{"formula": "non-polar orthorhombic (Pbcn) Hf0.5Zr0.5O2 with Sn on 18.8% of the cation sites", "case": "stress-free, one quasi-random Hf13Zr13Sn6O64 cell", "xc": "PBEsol", "remark": "not checked against measurements", "min(apc, bpc, cpc) [Å]": 4.924, "intermediate axis length of the pseudocubic unit cell [Å]": 5.199, "largest pseudocubic lattice parameter [Å]": 5.695}
{"formula": "hexagonal lanthana", "case": "complex formed by the O self-interstitial and substitutional Al on the La site, energetically preferred configuration in each charge state", "xc": "DD-r2SCAN", "remark": "the pair may not be bound; not checked against measurements", "lowest principal elastic dipole moment at charge 0 (positive sign: defect expands the lattice) [eV]": -13.8, "middle principal value of the elastic dipole tensor Pij at q = 0 (positive = expands the crystal) [eV]": -7.7, "largest eigenvalue of the defect force-dipole tensor at charge 0 (positive when the defect expands the lattice) [eV]": 2.6}
{"formula": "zinc sulphide", "sg": "F-43m, cubic", "case": "intrinsic SF on (111), 2% biaxial tensile strain in the plane", "xc": "LDA on r2SCAN geometries", "remark": "not checked against measurements", "fault energy per unit area [mJ/m²]": 22.8}
{"formula": "fluorinated β-Ga2O3(010), with 11.6 F per nm²", "case": "ligand transfer F* + TiCl4 → Cl* + TiFCl3, which hands Cl to a top Ga atom (originally bonded to 3 F and 2 O; already with 1 Cl in place of as many F), 1.37 nm² cell", "xc": "RPBE//r2SCAN+rVV10", "remark": "not checked against measurements; the surface is metastable, as it has a lower form", "adsorption energy of the unreacted molecule (negative = exothermic) [eV]": 0.10, "reaction energy from the separated reactants to the adsorbed products, before desorption [eV]": 0.93}
{"formula": "gaseous W(NH2)2", "case": "name: diamidotungsten", "xc": "ωB97M-V//ωB97X-D3(BJ)", "remark": "a ground state's spin is unsure", "W 5d contribution to the hole orbital after ionisation without geometry relaxation [%]": 63, "W 6s contribution to the hole orbital after ionisation without geometry relaxation [%]": 16, "N 2p contribution to the hole orbital after ionisation without geometry relaxation [%]": 15, "RMS radius of the orbital vacated by vertical ionization [Å]": 1.6}
{"formula": "Ti-doped Σ5 (310)[001] symmetric tilt grain boundary in bcc Mo", "case": "substitutional at Mo site, 3.19 solute atoms/nm²", "xc": "LAK + Landauer transport", "remark": "the same calculation in r2SCAN missed its lab check on pure metals' clean boundaries; the solute hardly binds there; the solute's site lies off the boundary plane; may not be converged", "additional specific resistance due to the solute [fΩ m²]": 0.141, "AR [fΩ m²]": 0.845, "⟨R⟩, average electron reflection probability [%]": 50.0, "Landauer conductance per unit area [×10¹⁵ S/m²]": 0.5919}
{"formula": "gas-phase reaction WCl5(CO) → WCl5 + CO", "xc": "a collision-limit estimate on r2SCAN-D4//PBE0-D3(BJ)", "remark": "not checked against measurements; spin-orbit coupling is treated only roughly", "upper bound on log10(k∞/s⁻¹) at 200 °C": 11.3, "upper bound on log10(k∞/s⁻¹) at 300 °C": 12.3, "upper bound on log10(k∞/s⁻¹) at 400 °C": 13.1}
{"formula": "isolated neutral Tc–Cd diatomic system", "case": "collision treated classically, repulsive wall only, lowest state found, as a function of relative translational energy", "xc": "scalar-relativistic MP2", "remark": "not checked against measurements", "momentum-transport cross section for collisions at 100 eV [Å²]": 5.08, "momentum-transport cross section for collisions at 300 eV [Å²]": 3.20, "momentum-transport cross section for collisions at 1000 eV [Å²]": 1.84, "momentum-transport cross section for collisions at 3000 eV [Å²]": 1.01}
{"formula": "gas-phase ion-pair formation e⁻ + MoO2Cl2(OMe2) → MoOCl2(OMe2)⁺ + O⁻ + e⁻", "xc": "B2GP-PLYP-D3(BJ)//ωB97X-D3(BJ)", "remark": "not checked against measurements", "thermodynamic threshold energy at 0 K [eV]": 11.92}
{"formula": "amorphous Al2O3 with 7.2 OH per nm²", "case": "reaction O-[C4H12NSi]* + WCl5 → O-WCl4* + [C4H12NSi]Cl at a full inhibitor layer of bis(dimethylamino)dimethylsilane (bound by SiMe2(NMe2)2 + H* → SiC4H12N* + C2H7N; 1.8 per nm²), 1.11 nm² cell", "xc": "rev-vdW-DF2//r2SCAN+rVV10", "remark": "not checked against measurements; from a constrained structure, not a true saddle; one patch of a glass that a learned potential made; the slab has a lower form; the true top may be higher", "energy of the transition state with respect to the separated reactants [eV]": -0.37, "activation barrier from the adsorbed state [eV]": 0.42}
{"formula": "clean anatase TiO2 (101) slab", "case": "reaction Ti(HCOO)* + HCOOH(g) → Ti(HCOO)2* + H* (on O) at a top Ti atom (originally bonded to 5 O), surface unit cell of 1.55 nm²", "xc": "r2SCAN+rVV10", "remark": "not checked against measurements; a state may be metastable", "reaction energy for uptake of the ligand [eV]": -1.03}
{"formula": "N_O defect in a-In-Zn-O (In/Zn = 1/1)", "case": "on a host O site, original nearest neighbours Zn (1.86 Å), Zn (1.88 Å) and In (2.07 Å)", "xc": "HISS", "remark": "a learned potential made the glass; not checked against measurements, and a related check on crystals missed; one site in one model", "Ec − ε(1−/1+) [eV]": 0.92, "ε(1−/1+) − Ev [eV]": 1.84}
{"formula": "the reaction Rh(cod)(Cp)* → Rh(cyclo[CH2CH2CHCHCH2CHCHCH])(Cp)* + H* on Rh(111)", "case": "cod: 1,5-cyclooctadiene", "xc": "harmonic transition-state theory on RPBE//rev-vdW-DF2", "remark": "the reactant is unbound in this method, so this means little", "log10 of the rate constant of the forward reaction in s⁻¹ at 200 °C": 5.0, "log10 of the rate constant of the forward reaction in s⁻¹ at 300 °C": 6.4, "log10 of the rate constant of the forward reaction in s⁻¹ at 400 °C": 7.5}
{"formula": "amorphous In-Zn-O with In:Zn = 5:1", "case": "O atom (bonded to 3 In and 1 Zn at 2.00 to 2.29 Å), non-defective cell, melt-quench realization 1", "xc": "r2SCAN with semicore states", "remark": "such values missed their lab check; a learned potential made the glass", "oxygen-17 quadrupolar coupling C_Q [MHz]": -2.29}
{"formula": "non-crystalline InGaZnO4", "case": "In atom (bonded to 6 O; 3.44 Å from the defect) at interstitial H (charge +1; as a hydroxyl; nearest metals In at 2.5 Å, Ga at 2.6 Å, Ga at 2.7 Å, Zn at 2.7 Å and In at 3.0 Å)", "xc": "HSE06 on r2SCAN geometries", "remark": "such values missed their lab check, which had only other elements; a learned potential made the glass", "¹¹⁵In NMR quadrupolar coupling parameter C_Q [MHz]": 171}
{"formula": "Cl adsorbed on free-standing monolayer 1T-SnSe2", "xc": "HSE06", "remark": "such values missed their lab check", "ε(1−/1+) − Ev [eV]": 1.05, "Ec − ε(1−/1+) [eV]": 0.47, "(+1/-1) charge transition level relative to the vacuum level [eV]": -5.53}
{"formula": "gas-phase ligand exchange between TaF5 and AlI3 to form TaF4I and AlFI2", "xc": "r2SCAN-D4//ωB97X-D3(BJ)", "remark": "not checked against measurements", "heat of reaction ΔH at 298 K [kJ/mol]": 13.5}
{"formula": "perovskite cell of 4 SrTiO3 units with 1 of its titanium atoms replaced by zirconium", "case": "P1 film in (110) orientation, epitaxial strain η = +2%, pseudocubic axes chosen so that a ≤ b, one domain, lattice vectors held fixed, T = 0 K", "xc": "LDA", "remark": "the same calculation in r2SCAN+rVV10 missed its lab check; for one orientation of the dopants; the cell is polar, so this may be a frozen ferroelectric's response; omits the quantum motion that keeps real SrTiO3 non-polar", "lowest principal static k-value": 47.2, "median eigenvalue of the static permittivity tensor εs": 91.3, "largest principal zero-frequency dielectric constant": 140}
{"formula": "diffusion of the pair of substitutional Ge and a vacancy on Si sites along the Σ5 (001) twist grain boundary in diamond-cubic Si", "case": "charge 0", "xc": "HSE06", "remark": "not checked against measurements", "change in defect formation energy on segregation from bulk Si (negative values favour segregation) [eV]": -2.55}
{"formula": "clean Ru(0001)", "case": "reaction RuO4 → RuO4* (between the inhibitors) at a full inhibitor layer of ethanethiol (bound by EtSH → C2H5S* + ½ H2; 6.3 per nm²), 1.57 nm² surface unit cell", "xc": "rev-vdW-DF2//r2SCAN+rVV10", "remark": "not checked against measurements; the inhibitors move aside, over an unknown barrier", "ΔE, separated reactants → adsorbed products [eV]": -1.89}
{"formula": "the aqueous cleavage of the Si-N bond of Si(NHSiH3)2(NH2)-NH2 (a cluster model of silicon nitride) by acid hydrolysis with H3O⁺", "case": "3 further explicit waters, etchant at 1 mol/L, associative path", "xc": "LC-ωPBE-D3(BJ)/SMD//B3LYP-D4", "remark": "this method missed its lab check; in ωB97M-V/SMD it lies below a neighboring minimum, so is no barrier from that side", "TS2 free energy referenced to the free reactants (H-transfer step, T = 25 °C) [kJ/mol]": -9.2}
{"formula": "clean W(110)", "case": "one impact of a neutral 25 eV Ar atom, arriving at 90° to the surface plane, directed at a point 0.1 Å from the highest tungsten atom, line of approach 0.10 Å from top W and 1.48 Å from W 2.1 Å down from the top, target at 0 K, as the force on the impinging particle reaches its maximum", "xc": "r2SCAN molecular dynamics", "remark": "one trajectory, not a mean", "force experienced by the projectile [eV/Å]": 79.4, "instantaneous distance of the projectile from the nearest tungsten atom [Å]": 1.51, "signed depth of the projectile from the uppermost host atom (positive downward) [Å]": -1.45, "kinetic energy carried by the projectile [eV]": 0.56}
{"formula": "surface reaction Al(C2H5)3I(ads) + TiI3(ads) → Al(C2H5)2I(ads) + Ti(C2H5)I3(ads) on Al-terminated Al3Ti(110)", "xc": "rev-vdW-DF2", "remark": "this method missed its lab check; the barrier may be too low, as DFT didn't follow the whole path", "activation energy Ea (reference: reactants adsorbed separately) [eV]": 0.58}
{"formula": "amorphous Ta2O5 with 4.7 OH/nm²", "case": "tetrakis(tert-butoxo)hafnium adsorbed, 1.27 nm² surface unit cell", "xc": "r2SCAN+rVV10", "remark": "not checked against measurements; crowded by its periodic images; one patch of a glass that a learned potential made; the slab has a lower form", "adsorption energy of the intact molecule, negative when bound [eV]": -2.42}